Compound  Space group  System  Method  Remark  Surface energy per unit area [J/m2]
Y$_2$NiBi$_2$  #160  (01$\bar{1}$5)-oriented surface, non-spin-polarized  r2SCAN+rVV10  -  1.15
ordered CuIn$_{0.5}$Al$_{0.5}$Se$_{1.5}$S$_{0.5}$  #1  (01$\bar{1}$)-oriented surface  r²SCAN  -  0.45
Cs$_4$Ag$_2$VAsTe$_8$  #2  (01$\bar{1}$)-oriented surface  r2SCAN+rVV10  -  0.21
ZnIr2S4  Fd-3m  (111) surface  r²SCAN  -  1.17
ScTiW2  Fm-3m  (311) surface  r²SCAN  -  1.36
Nb$_2$Co$_2$AlSb  #115  (101)-oriented surface, non-spin-polarized  r²SCAN  may be polar  2.11
In$_2$SiSe$_4$  #23  (100)-oriented surface  r2SCAN+rVV10  -  0.22
LaZn$_2$AlSi  #44  (103)-oriented surface  r2SCAN+rVV10  -  1.28
Mg$_{11}$BeSnSi$_{11}$As$_{24}$  #1  (1$\bar{1}$2)-oriented surface  r²SCAN  -  0.75
La$_2$ON  #141  (001)-oriented surface  r2SCAN+rVV10  -  1.06
RbKNaBiTe3  P213  (100) surface  r2SCAN+rVV10  -  0.28
Li$_3$InSe$_2$Cl$_2$  #115  (113)-oriented surface  r2SCAN+rVV10  -  0.46
TiTa$_2$  #136  (211)-oriented surface  r²SCAN  -  2.49
Ba4As2Te  I-42d  (211) surface  r2SCAN+rVV10  may be polar  0.68
Hf$_2$ZrGe$_3$  #62  (230)-oriented surface  r²SCAN  -  1.18
SnCl2  P-3m1  (11-20) surface  r2SCAN+rVV10  perhaps lowered by a distortion  0.10
LaYCoAlO6  Pc  (010) surface, no spin  r²SCAN  -  1.63
CaY$_3$CuAu$_3$Si$_4$  #63  (001)-oriented surface  r²SCAN  -  1.42
Ti$_4$Re$_2$OsPd  #123  (201)-oriented surface  r²SCAN  -  2.99
PbGe$_{12}$Si$_{11}$O$_{48}$  #1  (1$\bar{1}$0)-oriented surface  r²SCAN  may be polar  1.60
ThAuH  #63  (131)-oriented surface  r²SCAN  -  1.22
ordered Hf$_{1.5}$Zr$_{1.5}$O$_5$Se  #7  (31$\bar{1}$)-oriented surface  r2SCAN+rVV10  may be polar  1.50
FeAl3Si2  Pbcn  (110) surface, no spin  r²SCAN  -  1.32
BaTiSiO5  P21/c  (001) surface  r²SCAN  -  0.33
Ti$_4$NbOs  #12  (21$\bar{1}$)-oriented surface  r²SCAN  -  2.31
AgZnAsO4  P63  (11-22) surface  r²SCAN  perhaps lowered by a distortion  0.69
skutterudite Co$_2$Ge$_3$S$_3$  -  (31$\bar{4}$2)-oriented surface, non-spin-polarized  r²SCAN  -  1.21
Nb$_5$GaGe$_3$  #193  (10$\bar{1}$1)-oriented surface  r²SCAN  -  1.88
Ti3BN  Pnma  (100) surface  r²SCAN  -  2.83
PbBe$_3$O$_4$  #40  (011)-oriented surface  r²SCAN  -  0.97
La$_2$Au$_2$In  #127  (111)-oriented surface  r2SCAN+rVV10  -  1.16
Ca9Si4O16(O2)  P21/c  (001) surface  r²SCAN  -  0.97